| formula | symmetry | case | method | remark | result |
|---|---|---|---|---|---|
| MgCdSn2P2As2 | #1 | - | MGGAC | - | direction-averaged hole mass mh (harmonic mean) 0.299 m_e |
| Ni2Ta4S7O5 | #38 | - | MGGAC | - | near-Fermi-level density of states (DOS, window half-width ≈ 0.4 eV) 0.173 states/eV per atom; highest spin magnetic moment among all atomic sites 1.021 μ_B |
| Sc2ZrTe4 | #65 | - | r²SCAN | - | average volume per atom 28.2 Å3/atom |
| zircon gadolinium orthovanadate | - | - | HSE06 | - | calculated band gap Eg 4.55 eV |
| CsCl-type NiMn | - | - | WC | - | net spin moment 2.18 Bohr magnetons per atom |
| Pd2AuZn3 | P4/mmm | +1% biaxial strain in the (001) plane | HSE06 | - | lowest Γ-point phonon frequency excluding acoustic modes (imaginary reported as negative) 60.24 cm⁻¹ |
| Hf3Zn2In | #123 | - | optB88-vdW | - | E_f -0.16 eV/atom |
| TiAl2Si | I4/mmm | - | SevenNet-l3i5 (machine-learned potential) | - | single-crystal elastic constant C44 32.26 GPa; Poisson's ratio (Voigt–Reuss–Hill average) 0.372; longitudinal wave velocity of the polycrystalline aggregate 6.459 km/s; transverse elastic wave velocity in the polycrystal 2.917 km/s; Debye temperature from elastic constants 395.9 K |
| Ba2ZrGeO6 | #225 | - | r²SCAN | - | average volume per atom 13.3 Å3/atom |
| ZrV2S2Se4 | #5 | - | rVV10 | - | average V-site bond length (6 nearest neighbors) 2.509 Å |
| LaZnPO | #129 | - | PBEsol | without LO-TO splitting | highest optical phonon frequency at Γ 449 cm⁻¹ |
| NaLi2SbBr6 | #148 | fixed NaLi2AsBr6 cell | LDA | - | calculated direct gap Eg,dir 3.079 eV |
| Cs2Cd3Zr2S8 | #2 | - | MACE-MPA-0+D3(BJ) (machine-learned potential) | - | bulk modulus 18 GPa |
| strontium thioindate (SrIn2S4) | #97 | - | rev-vdW-DF2 | - | direction-averaged hole mass mh (harmonic mean) 0.875 m_e |
| Sc2Si3Ge | R-3m | - | OFR2 | - | calculated band gap Eg 0.00 eV |
| CaTeF6 | #225 | - | r²SCAN | - | direction-averaged hole mass mh (harmonic mean) 1.404 m_e |